DFT results

MACE-MPA-0 (machine-learned potential) gives CuAuAg7 in P312 a ΔH_f of 0.01 eV per atom.

r2SCAN gives Au7In3 in P-3c1 a ΔH_f of -0.17 eV per atom.

PET-MAD-S 1.6 (machine-learned potential) gives ZrRh3Zn2 in P-3m1 a ΔH_f of -0.72 eV per atom.

HSE06 gives Ga2TeSe2 in P1 a ΔH_f of -0.60 eV per atom.